We ran PBEsol on Si (Fd-3m) (in shear on (110) along [1-10], other stresses relaxed) and found that its τ_true at shear strain γ = 1.4% is 0.66 GPa, its τ_true at shear strain γ = 3.5% is 1.64 GPa, its τ_true at shear strain γ = 7% is 3.20 GPa, its τ_true at shear strain γ = 10.5% is 4.56 GPa, its τ_true at shear strain γ = 14% is 5.66 GPa and its τ_true at shear strain γ = 17.5% is 6.46 GPa.